Relaxed structures from a DFT study of these cases:
- a C dangling bond (backed by three Si) with added Br near the interface of SiO2 on the polar faces of 4H-SiC
- a C dangling bond (backed by three Si) near the interface of SiO2 on the polar faces of 4H-SiC

They can include metastable forms and reference structures, such as a clean host or a free molecule. Learned potentials proposed many of the starting structures, and made any amorphous part.

A periodic cell (BrC91H7O63Si120, charge +1, net moment 1 μB), relaxed in HSE06:
282
Lattice="11.0972 0 0 -0.4268 11.089 0 -0.8096 0.6209 25.9901" pbc="T T T"
C 4.044 4.632 0.499
C 4.929 1.628 0.646
C 3.149 7.608 0.641
C 0.944 5.279 0.726
C 6.144 6.852 0.712
C 8.257 9.019 0.709
C 2.307 10.56 0.743
C 10.837 0.102 0.752
C 7.934 1.038 0.765
C 1.889 2.415 0.804
C 9.991 3.02 0.79
C 7.008 3.878 0.799
C 9.17 6.044 0.801
C 0.174 8.271 0.813
C 5.287 9.805 0.773
Si 2.749 5.853 1.203
Si 3.655 2.91 1.26
Si 5.721 5.127 1.311
Si 4.862 8.078 1.339
Si 7.011 10.315 1.282
Si 1.432 0.634 1.382
Si 6.577 2.168 1.39
Si 0.534 3.572 1.449
Si 8.71 4.298 1.406
Si 7.832 7.321 1.369
Si 1.885 8.814 1.354
Si 9.961 9.491 1.386
Si 4.024 11.038 1.362
Si 9.609 1.34 1.515
Si -0.271 6.602 1.482
C 2.735 5.835 3.135
C 3.613 2.895 3.173
C 5.712 5.107 3.205
C 7.864 7.312 3.241
C 4.863 8.067 3.218
C 1.892 8.803 3.234
C 7.018 10.305 3.195
C 4.022 11.03 3.238
C 1.456 0.67 3.253
C 9.589 1.378 3.342
C 6.576 2.148 3.261
C 0.599 3.607 3.29
C 8.722 4.349 3.27
C -0.239 6.564 3.307
C 9.987 9.517 3.261
Si 2.333 4.121 3.839
Si 4.437 6.338 3.837
Si 6.575 8.567 3.846
Si 6.156 0.421 3.874
Si 3.177 1.173 3.863
Si 0.193 1.883 3.939
Si 8.283 2.624 3.907
Si 5.299 3.385 3.867
Si 10.419 4.84 3.92
Si 7.421 5.588 3.868
Si 1.488 7.072 3.866
Si 9.561 7.807 3.907
Si 3.596 9.304 3.872
Si 0.606 10.022 3.888
Si 8.708 10.742 3.911
C 2.333 4.121 5.738
C 7.431 5.591 5.75
C 4.442 6.34 5.731
C 1.483 7.07 5.75
C 6.579 8.561 5.737
C 6.158 0.411 5.758
C 3.174 1.169 5.758
C 0.191 1.891 5.801
C 8.287 2.627 5.777
C 5.302 3.378 5.754
C 10.43 4.846 5.782
C 9.574 7.805 5.776
C 3.597 9.3 5.759
C 0.611 10.027 5.773
C 8.712 10.749 5.782
Si 1.474 0.664 6.413
Si 9.568 1.389 6.396
Si 6.575 2.132 6.388
Si 3.603 2.888 6.397
Si 0.631 3.624 6.392
Si 8.715 4.356 6.386
Si 5.718 5.109 6.372
Si 2.753 5.841 6.392
Si -0.225 6.576 6.383
Si 7.852 7.324 6.371
Si 4.874 8.064 6.378
Si 1.899 8.796 6.396
Si 10.001 9.53 6.408
Si 7.004 10.273 6.405
Si 4.027 11.022 6.398
C 5.719 5.111 8.245
C -0.218 6.581 8.249
C 7.855 7.332 8.238
C 1.473 0.668 8.293
C 9.57 1.388 8.259
C 6.574 2.124 8.261
C 3.606 2.883 8.286
C 0.639 3.626 8.26
C 8.723 4.355 8.253
C 2.752 5.84 8.28
C 4.879 8.063 8.265
C 1.9 8.796 8.278
C 10.005 9.534 8.284
C 7.007 10.278 8.288
C 4.027 11.019 8.286
Si 6.984 3.856 8.841
Si 9.156 6.114 8.83
Si 7.868 0.916 8.922
Si 4.876 1.65 8.946
Si 1.904 2.399 8.931
Si 10.034 3.103 8.855
Si 4.027 4.606 8.922
Si 1.046 5.345 8.917
Si 6.157 6.831 8.894
Si 3.183 7.565 8.92
Si 0.193 8.3 8.907
Si 8.29 9.045 8.909
Si 5.302 9.783 8.926
Si 2.326 10.521 8.921
Si -0.67 11.265 8.914
C 10.049 3.092 10.708
C 6.979 3.847 10.685
C 9.159 6.121 10.672
C 7.875 0.922 10.825
C 1.904 2.409 10.829
C 4.034 4.608 10.821
C 1.048 5.342 10.818
C 6.162 6.83 10.784
C 3.19 7.568 10.818
C 0.191 8.294 10.79
C 8.292 9.045 10.796
C 5.305 9.784 10.823
C 2.324 10.524 10.803
C -0.672 11.274 10.799
C 4.876 1.649 10.866
Si 8.729 4.354 11.093
Si 1.469 0.675 11.41
Si 5.768 5.092 11.389
Si -0.261 6.56 11.4
Si 7.879 7.299 11.39
Si 1.894 8.799 11.421
Si 10.011 9.542 11.397
Si 7.017 10.279 11.441
Si 9.584 1.426 11.457
Si 6.602 2.164 11.453
Si 3.598 2.9 11.501
Si 0.6 3.621 11.459
Si 2.762 5.844 11.453
Si 4.898 8.061 11.465
Si 4.019 10.998 11.482
C 8.738 4.337 12.814
C 1.476 0.677 13.263
C 5.817 5.081 13.264
C -0.286 6.531 13.296
C 7.9 7.268 13.281
C 1.878 8.795 13.292
C 10.016 9.557 13.262
C 7.02 10.279 13.323
C 9.583 1.453 13.427
C 6.62 2.177 13.379
C 0.563 3.625 13.406
C 2.785 5.86 13.35
C 4.919 8.056 13.401
C 4.019 10.98 13.4
C 3.582 2.921 13.456
Si 10.192 4.791 13.843
Si 7.638 5.435 13.79
Si 9.595 7.813 13.845
Si 8.355 2.881 13.873
Si 4.556 6.299 13.916
Si 1.421 7.07 13.892
Si 0.618 10.045 13.884
Si 8.729 10.776 13.925
Si 6.17 0.429 13.962
Si 3.161 1.147 13.96
Si 0.226 1.872 13.991
Si 5.348 3.415 13.957
Si 2.249 4.196 14.029
Si 6.664 8.527 13.959
Si 3.557 9.216 14.031
C 8.718 4.406 15.129
H 1.262 7.14 15.339
O 4.799 6.166 15.542
O 9.539 7.946 15.474
O 0.672 10.213 15.527
O 6.071 0.438 15.577
O 2.955 1.026 15.589
O 0.434 1.657 15.649
O 5.513 3.632 15.585
O 2.005 4.49 15.641
O 6.995 8.566 15.587
O 3.334 8.947 15.648
O 8.736 10.518 15.553
Si 8.49 9.009 16.121
Si 1.533 0.541 16.217
H 8.701 4.447 16.213
Si 5.193 4.92 16.51
Si 6.238 0.749 17.137
H 10.422 1.774 17.065
Si 2.411 5.149 17.069
O 2.451 6.762 17.076
Si 3.089 8.254 17.108
O 7.469 1.775 17.308
O 3.886 4.586 17.399
O 6.281 5.284 17.641
O 4.909 1.467 17.737
O 8.756 8.967 17.688
O 4.543 8.197 17.796
O 1.227 11.491 17.819
O 10.042 1.563 17.927
O 6.081 10.412 17.865
O 2.098 9.102 18.066
O 1.504 4.59 18.284
Si 8.63 2.168 18.357
O 8.731 3.791 18.479
Si 5.587 9.078 18.641
O 8.96 6.499 18.684
Si 8.397 8.002 18.925
Si 1.498 10.324 18.937
O 6.789 8.079 19.045
Si 4.577 2.225 19.129
O 3.015 2.61 19.248
Si 5.893 5.048 19.236
O 5.499 3.496 19.407
Si 8.709 5.088 19.447
Si 1.912 3.719 19.594
H 4.85 5.948 19.717
O 0.102 10.006 19.676
O 8.212 1.479 19.762
O 4.882 9.568 19.997
O 0.566 3.012 20.149
O 7.243 5.236 20.113
O 2.532 10.675 20.157
O 4.98 1.179 20.283
O 9.059 8.602 20.259
O 9.814 4.87 20.602
Si 4.079 10.782 20.666
O 2.468 4.696 20.798
Si -0.991 9.689 20.815
Si -0.482 3.616 21.226
Si 8.72 1.181 21.255
O 9.289 10.993 21.309
O 9.592 2.481 21.71
O 1.053 6.725 21.717
Si 1.703 5.289 22.091
O -0.263 9.006 22.101
O 7.399 0.938 22.179
O 4.543 10.708 22.224
O 0.463 4.251 22.416
Si 0.177 7.611 22.745
Si 5.677 11.546 23.036
O 9.958 6.74 23.197
O 2.599 5.538 23.422
O 5.34 1.631 23.815
O 8.82 4.431 24.135
O 1.109 7.818 24.062
O 4.075 3.672 24.221
O 2.803 1.397 24.301
O 9.521 1.896 24.261
O 5.099 5.953 24.338
O 3.901 8.114 24.294
O 6.647 8.232 24.297
O 2.299 10.008 24.32
O 6.211 10.667 24.28
O -0.003 11.303 24.324
O 8.753 10.258 24.369
Si 9.523 5.87 24.464
Si 3.677 5.159 24.578
Si 4.152 2.173 24.733
Si 5.303 7.483 24.835
Si 2.4 8.479 24.773
Si 7.308 9.645 24.838
Br 0.901 3.322 24.911
Si 1.508 11.268 24.881
Si 9.601 11.575 24.87
Si 8.73 3.072 25.056
O 7.346 2.185 25.399
O -0.165 5.806 25.359
O 8.508 6.754 25.37
H 6.224 4.477 25.697
H -0.665 8.833 25.71
H 4.452 10.431 25.67

A periodic cell (BrC91H7O63Si120), relaxed in HSE06:
282
Lattice="11.0972 0 0 -0.4268 11.089 0 -0.8096 0.6209 25.9901" pbc="T T T"
C 4.048 4.623 0.51
C 4.937 1.623 0.646
C 3.147 7.594 0.646
C 6.145 6.848 0.716
C 8.257 9.018 0.713
C 2.313 10.545 0.746
C 10.846 0.103 0.757
C 7.945 1.041 0.769
C 10.007 3.028 0.797
C 7.019 3.879 0.808
C 0.941 5.305 0.759
C 9.156 6.054 0.816
C 0.169 8.275 0.816
C 5.291 9.799 0.779
C 1.892 2.382 0.859
Si 2.734 5.832 1.195
Si 3.651 2.895 1.262
Si 5.724 5.119 1.309
Si 4.86 8.069 1.336
Si 1.883 8.803 1.347
Si 7.018 10.316 1.28
Si 1.45 0.629 1.385
Si 6.586 2.168 1.387
Si 0.58 3.581 1.422
Si 8.726 4.304 1.41
Si 7.837 7.312 1.371
Si 9.968 9.489 1.381
Si 4.026 11.032 1.357
Si 9.626 1.35 1.51
Si -0.25 6.579 1.464
C 2.736 5.831 3.14
C 3.619 2.891 3.184
C 5.714 5.105 3.21
C 7.859 7.315 3.249
C 4.863 8.064 3.221
C 1.892 8.798 3.235
C 7.02 10.305 3.199
C 4.024 11.027 3.24
C 1.46 0.659 3.265
C 9.594 1.379 3.344
C 6.58 2.146 3.264
C 0.603 3.611 3.289
C 8.725 4.347 3.28
C -0.249 6.571 3.311
C 9.986 9.517 3.264
Si 2.333 4.118 3.836
Si 4.435 6.335 3.833
Si 6.575 8.566 3.843
Si 6.158 0.42 3.87
Si 3.178 1.169 3.862
Si 0.201 1.888 3.929
Si 8.289 2.624 3.903
Si 5.302 3.383 3.866
Si 10.427 4.842 3.913
Si 7.425 5.588 3.865
Si 1.48 7.065 3.857
Si 9.563 7.804 3.902
Si 3.594 9.3 3.866
Si 0.606 10.018 3.885
Si 8.713 10.743 3.905
C 2.336 4.119 5.742
C 4.444 6.339 5.734
C 6.578 8.561 5.74
C 6.159 0.41 5.76
C 3.176 1.167 5.763
C 0.194 1.891 5.801
C 8.289 2.626 5.78
C 5.305 3.377 5.759
C 10.432 4.846 5.785
C 7.432 5.591 5.754
C 1.483 7.068 5.751
C 9.573 7.806 5.78
C 3.597 9.299 5.761
C 0.611 10.024 5.778
C 8.714 10.749 5.784
Si 1.474 0.663 6.407
Si 9.571 1.389 6.39
Si 6.577 2.131 6.384
Si 3.605 2.886 6.393
Si 0.632 3.624 6.387
Si 8.718 4.356 6.381
Si 5.72 5.108 6.368
Si 2.754 5.839 6.387
Si -0.226 6.576 6.377
Si 7.853 7.324 6.367
Si 4.874 8.063 6.374
Si 1.898 8.793 6.391
Si 10.001 9.528 6.404
Si 7.005 10.272 6.4
Si 4.028 11.02 6.394
C 5.72 5.111 8.247
C -0.218 6.581 8.25
C 7.854 7.331 8.24
C 1.474 0.667 8.294
C 9.572 1.388 8.26
C 6.575 2.123 8.263
C 3.607 2.882 8.289
C 0.639 3.625 8.261
C 8.724 4.355 8.255
C 2.753 5.84 8.282
C 4.88 8.063 8.266
C 1.901 8.795 8.28
C 10.006 9.534 8.286
C 7.008 10.278 8.289
C 4.028 11.018 8.288
Si 6.985 3.855 8.838
Si 9.156 6.114 8.827
Si 7.869 0.916 8.918
Si 4.877 1.649 8.942
Si 1.905 2.399 8.927
Si 10.035 3.103 8.851
Si 4.028 4.606 8.919
Si 1.047 5.344 8.913
Si 6.158 6.831 8.89
Si 3.183 7.565 8.917
Si 0.193 8.3 8.903
Si 8.291 9.044 8.905
Si 5.303 9.782 8.923
Si 2.326 10.52 8.917
Si -0.669 11.264 8.911
C 10.05 3.092 10.708
C 6.979 3.847 10.685
C 9.159 6.121 10.672
C 7.876 0.922 10.825
C 1.905 2.408 10.83
C 4.035 4.608 10.822
C 1.048 5.341 10.819
C 6.162 6.83 10.784
C 3.19 7.568 10.819
C 0.191 8.294 10.791
C 8.292 9.045 10.796
C 5.306 9.784 10.824
C 2.325 10.523 10.803
C -0.671 11.274 10.799
C 4.877 1.649 10.867
Si 8.729 4.353 11.09
Si 1.469 0.674 11.408
Si 5.768 5.092 11.386
Si 2.762 5.844 11.45
Si -0.261 6.56 11.396
Si 7.879 7.299 11.387
Si 1.894 8.799 11.419
Si 10.011 9.542 11.395
Si 7.017 10.279 11.438
Si 9.585 1.425 11.454
Si 6.603 2.163 11.45
Si 3.599 2.9 11.498
Si 0.6 3.62 11.456
Si 4.898 8.061 11.462
Si 4.019 10.998 11.479
C 8.738 4.337 12.812
C 1.476 0.677 13.263
C 5.817 5.081 13.263
C 2.785 5.86 13.35
C -0.286 6.531 13.295
C 7.9 7.268 13.28
C 1.878 8.796 13.292
C 10.016 9.557 13.262
C 7.019 10.28 13.323
C 9.583 1.453 13.427
C 6.62 2.178 13.38
C 0.563 3.626 13.405
C 4.919 8.056 13.4
C 4.02 10.98 13.4
C 3.582 2.921 13.457
Si 10.193 4.791 13.841
Si 7.638 5.435 13.787
Si 9.595 7.814 13.843
Si 8.355 2.881 13.871
Si 4.556 6.299 13.913
Si 1.421 7.07 13.89
Si 0.617 10.046 13.883
Si 8.729 10.776 13.923
Si 6.17 0.429 13.962
Si 3.161 1.147 13.959
Si 0.226 1.873 13.989
Si 5.348 3.416 13.956
Si 2.248 4.197 14.029
Si 6.664 8.527 13.956
Si 3.557 9.217 14.03
C 8.719 4.407 15.128
H 1.263 7.14 15.338
O 4.799 6.168 15.54
O 9.538 7.945 15.472
O 0.671 10.214 15.527
O 6.069 0.438 15.578
O 2.955 1.025 15.589
O 0.435 1.658 15.648
O 5.513 3.634 15.585
O 2.003 4.493 15.642
O 6.993 8.565 15.585
O 3.336 8.948 15.648
O 8.735 10.516 15.552
Si 8.488 9.008 16.119
Si 1.532 0.542 16.218
H 8.702 4.448 16.212
Si 5.192 4.922 16.509
Si 6.234 0.753 17.138
H 10.421 1.79 17.056
Si 2.41 5.151 17.07
O 2.454 6.765 17.075
Si 3.091 8.258 17.109
O 7.467 1.778 17.305
O 3.886 4.587 17.395
O 6.279 5.289 17.638
O 4.904 1.472 17.733
O 8.753 8.964 17.685
O 4.544 8.202 17.799
O 1.229 11.492 17.819
O 10.039 1.57 17.915
O 6.076 10.417 17.867
O 2.099 9.106 18.064
O 1.505 4.597 18.286
Si 8.627 2.169 18.357
O 8.722 3.793 18.477
Si 5.584 9.084 18.648
O 8.953 6.498 18.681
Si 8.396 8.002 18.927
Si 1.498 10.326 18.941
O 6.787 8.084 19.046
Si 4.571 2.229 19.128
O 3.011 2.621 19.247
Si 5.892 5.05 19.235
O 5.499 3.497 19.398
Si 8.707 5.088 19.45
Si 1.907 3.728 19.604
H 4.846 5.947 19.713
O 0.101 10.004 19.669
O 8.213 1.471 19.755
O 4.878 9.573 20.001
O 0.559 3.015 20.142
O 7.239 5.238 20.112
O 2.533 10.678 20.158
O 4.977 1.181 20.277
O 9.062 8.602 20.254
O 9.813 4.869 20.598
Si 4.078 10.788 20.679
O 2.46 4.703 20.804
Si -0.986 9.685 20.819
Si -0.483 3.615 21.234
Si 8.72 1.177 21.254
O 9.292 10.992 21.297
O 9.586 2.479 21.697
O 1.021 6.71 21.724
Si 1.692 5.287 22.11
O -0.255 9.004 22.094
O 7.397 0.929 22.165
O 4.546 10.72 22.231
O 0.462 4.237 22.416
Si 0.153 7.603 22.761
Si 5.682 11.56 23.048
O 9.911 6.772 23.199
O 2.599 5.54 23.424
O 5.36 1.665 23.8
O 1.112 7.815 24.049
O 8.842 4.437 24.13
O 4.061 3.669 24.216
O 2.847 1.352 24.284
O 9.52 1.893 24.256
O 5.093 5.947 24.344
O 3.896 8.103 24.297
O 6.618 8.26 24.281
O 2.293 9.992 24.325
O 6.215 10.692 24.293
O 0 11.286 24.323
O 8.749 10.265 24.37
Si 9.505 5.904 24.498
Si 3.668 5.154 24.593
Si 4.157 2.172 24.732
Si 5.301 7.479 24.84
Si 2.394 8.466 24.78
Si 7.305 9.652 24.845
Br 0.907 3.291 24.936
Si 1.513 11.262 24.883
Si 9.609 11.58 24.876
Si 8.754 3.089 25.058
O 7.363 2.195 25.404
O -0.209 5.91 25.352
O 8.386 6.71 25.361
H 6.237 4.481 25.706
H -0.667 8.839 25.713
H 4.453 10.425 25.675

A periodic cell (BrC91H7O63Si120, charge +2), relaxed in HSE06:
282
Lattice="11.0972 0 0 -0.4268 11.089 0 -0.8096 0.6209 25.9901" pbc="T T T"
C 4.04 4.632 0.498
C 4.928 1.628 0.642
C 3.146 7.606 0.637
C 10.836 0.104 0.749
C 0.932 5.287 0.724
C 6.143 6.853 0.709
C 8.256 9.021 0.706
C 2.307 10.559 0.738
C 7.935 1.041 0.758
C 1.888 2.406 0.807
C 9.991 3.022 0.788
C 7.006 3.879 0.797
C 9.166 6.047 0.794
C 0.171 8.278 0.809
C 5.285 9.805 0.77
Si 2.738 5.852 1.195
Si 3.65 2.911 1.255
Si 5.716 5.129 1.305
Si 4.856 8.079 1.332
Si 1.883 8.817 1.347
Si 7.008 10.319 1.274
Si 1.432 0.636 1.377
Si 6.571 2.171 1.385
Si 0.54 3.579 1.435
Si 8.709 4.301 1.401
Si 7.826 7.328 1.365
Si 9.958 9.497 1.38
Si 4.02 11.04 1.355
Si 9.61 1.345 1.51
Si -0.267 6.607 1.474
C 2.732 5.835 3.134
C 3.613 2.896 3.174
C 5.71 5.107 3.203
C 7.863 7.313 3.239
C 4.862 8.067 3.215
C 1.891 8.804 3.231
C 7.018 10.306 3.192
C 4.021 11.03 3.235
C 1.456 0.669 3.253
C 9.589 1.38 3.34
C 6.576 2.147 3.258
C 0.6 3.608 3.285
C 8.721 4.35 3.268
C -0.241 6.567 3.303
C 9.986 9.518 3.258
Si 2.331 4.122 3.836
Si 4.434 6.339 3.832
Si 6.571 8.57 3.841
Si 6.153 0.422 3.87
Si 3.175 1.174 3.859
Si 0.193 1.885 3.934
Si 8.282 2.625 3.902
Si 5.297 3.386 3.862
Si 10.418 4.843 3.913
Si 7.419 5.589 3.864
Si 1.486 7.074 3.861
Si 9.559 7.811 3.903
Si 3.594 9.305 3.867
Si 0.605 10.024 3.884
Si 8.706 10.745 3.907
C 2.333 4.121 5.738
C 7.431 5.591 5.749
C 4.442 6.34 5.729
C 1.483 7.071 5.748
C 6.578 8.561 5.734
C 6.158 0.41 5.756
C 3.174 1.168 5.757
C 0.192 1.892 5.8
C 8.287 2.627 5.776
C 5.302 3.377 5.752
C 10.431 4.846 5.78
C 9.573 7.805 5.774
C 3.597 9.3 5.757
C 0.612 10.028 5.772
C 8.712 10.749 5.781
Si 1.475 0.664 6.409
Si 9.569 1.39 6.393
Si 6.575 2.131 6.384
Si 3.603 2.886 6.394
Si 0.631 3.624 6.389
Si 8.715 4.356 6.381
Si 5.718 5.107 6.368
Si 2.753 5.84 6.389
Si -0.224 6.576 6.379
Si 7.852 7.323 6.368
Si 4.874 8.063 6.374
Si 1.9 8.796 6.393
Si 10.003 9.53 6.405
Si 7.004 10.272 6.402
Si 4.027 11.021 6.395
C 5.718 5.111 8.244
C -0.218 6.581 8.248
C 7.854 7.332 8.237
C 1.473 0.668 8.292
C 9.569 1.388 8.26
C 6.573 2.122 8.261
C 3.606 2.883 8.286
C 0.638 3.626 8.262
C 8.723 4.356 8.252
C 2.752 5.84 8.279
C 4.88 8.063 8.263
C 1.901 8.796 8.277
C 10.005 9.534 8.283
C 7.007 10.277 8.287
C 4.027 11.019 8.286
Si 6.984 3.853 8.839
Si 9.158 6.114 8.829
Si 7.869 0.914 8.923
Si 4.877 1.647 8.946
Si 1.906 2.397 8.932
Si 10.035 3.102 8.857
Si 4.028 4.604 8.922
Si 1.049 5.344 8.918
Si 6.158 6.829 8.893
Si 3.185 7.563 8.92
Si 0.195 8.299 8.907
Si 8.292 9.044 8.908
Si 5.303 9.781 8.926
Si 2.328 10.52 8.921
Si -0.667 11.264 8.915
C 10.051 3.09 10.714
C 6.978 3.845 10.683
C 9.159 6.121 10.671
C 7.875 0.921 10.825
C 1.905 2.409 10.829
C 4.035 4.608 10.821
C 1.049 5.341 10.819
C 6.162 6.83 10.782
C 3.191 7.568 10.818
C 0.192 8.294 10.79
C 8.292 9.044 10.796
C 5.305 9.783 10.823
C 2.325 10.523 10.802
C -0.671 11.274 10.799
C 4.876 1.649 10.867
Si 8.721 4.36 11.094
Si 1.467 0.677 11.415
Si 5.765 5.095 11.392
Si -0.263 6.562 11.405
Si 7.876 7.301 11.394
Si 1.892 8.801 11.427
Si 10.008 9.543 11.403
Si 7.014 10.28 11.446
Si 9.581 1.426 11.467
Si 6.6 2.165 11.46
Si 3.597 2.903 11.509
Si 0.599 3.623 11.468
Si 2.761 5.846 11.46
Si 4.897 8.063 11.471
Si 4.017 10.999 11.489
C 8.748 4.327 12.814
C 1.479 0.675 13.264
C 5.823 5.076 13.262
C -0.284 6.527 13.297
C 7.904 7.262 13.281
C 1.88 8.793 13.294
C 10.019 9.554 13.264
C 7.022 10.276 13.325
C 9.586 1.448 13.43
C 6.623 2.174 13.382
C 0.567 3.623 13.407
C 2.789 5.859 13.353
C 4.923 8.053 13.401
C 4.021 10.977 13.402
C 3.586 2.92 13.459
Si 7.639 5.434 13.796
Si 8.355 2.879 13.882
Si 10.194 4.791 13.851
Si 4.559 6.298 13.925
Si 1.421 7.071 13.902
Si 9.596 7.813 13.854
Si 0.618 10.045 13.893
Si 8.729 10.772 13.935
Si 6.17 0.427 13.973
Si 3.163 1.146 13.97
Si 0.228 1.871 14.002
Si 5.351 3.415 13.968
Si 2.249 4.198 14.042
Si 6.666 8.525 13.967
Si 3.557 9.214 14.042
C 8.718 4.408 15.131
H 1.255 7.142 15.348
O 4.809 6.164 15.543
O 9.54 7.944 15.477
O 0.672 10.215 15.53
O 6.07 0.435 15.582
O 2.956 1.023 15.593
O 5.522 3.635 15.589
O 1.997 4.494 15.645
O 6.999 8.561 15.589
O 8.738 10.513 15.557
O 0.439 1.658 15.652
O 3.334 8.941 15.651
Si 8.492 9.006 16.134
Si 1.535 0.541 16.23
H 8.698 4.45 16.215
Si 5.196 4.92 16.522
Si 6.242 0.747 17.148
H 10.43 1.793 17.083
Si 2.408 5.148 17.079
O 2.454 6.76 17.074
Si 3.091 8.253 17.12
O 7.478 1.77 17.299
O 3.883 4.58 17.393
O 6.281 5.287 17.649
O 4.915 1.467 17.741
O 8.758 8.963 17.696
O 4.547 8.197 17.798
O 1.229 11.492 17.826
O 10.044 1.561 17.936
O 6.086 10.407 17.866
O 2.096 9.105 18.066
O 1.502 4.587 18.289
Si 8.629 2.168 18.361
O 8.728 3.792 18.471
Si 5.589 9.076 18.65
O 8.96 6.496 18.682
Si 8.399 7.996 18.936
Si 1.497 10.322 18.947
O 6.79 8.076 19.049
Si 4.579 2.224 19.136
O 3.017 2.61 19.246
Si 5.898 5.047 19.248
O 5.501 3.495 19.408
Si 8.713 5.085 19.447
Si 1.912 3.714 19.601
H 4.853 5.947 19.726
O 0.097 10.003 19.672
O 8.204 1.48 19.762
O 4.88 9.567 20.001
O 7.25 5.233 20.119
O 0.57 3.002 20.154
O 2.529 10.671 20.165
O 4.979 1.176 20.288
O 9.06 8.597 20.267
O 9.823 4.865 20.595
Si 4.076 10.78 20.673
O 2.466 4.695 20.8
Si -0.992 9.69 20.817
Si -0.48 3.611 21.228
Si 8.717 1.181 21.253
O 9.286 10.994 21.305
O 9.588 2.48 21.709
O 1.044 6.724 21.715
Si 1.698 5.29 22.09
O -0.258 9.014 22.102
O 7.399 0.934 22.179
O 4.54 10.707 22.231
O 0.461 4.249 22.419
Si 0.17 7.613 22.741
Si 5.677 11.548 23.035
O 9.942 6.753 23.188
O 2.596 5.544 23.42
O 5.347 1.639 23.812
O 8.813 4.439 24.135
O 1.104 7.816 24.058
O 4.07 3.674 24.219
O 2.811 1.39 24.294
O 9.516 1.898 24.258
O 5.099 5.951 24.341
O 3.9 8.113 24.292
O 6.645 8.234 24.294
O 2.298 10.006 24.318
O 6.207 10.672 24.286
O -0.004 11.303 24.321
O 8.752 10.259 24.368
Si 9.52 5.881 24.459
Si 3.673 5.161 24.57
Si 4.153 2.174 24.724
Si 5.301 7.483 24.827
Si 2.396 8.475 24.763
Si 7.306 9.648 24.831
Br 0.906 3.312 24.909
Si 1.507 11.268 24.871
Si 9.6 11.578 24.862
Si 8.731 3.08 25.048
O 7.347 2.187 25.399
O -0.183 5.824 25.351
O 8.491 6.757 25.369
H 6.222 4.477 25.694
H -0.665 8.838 25.706
H 4.45 10.431 25.666
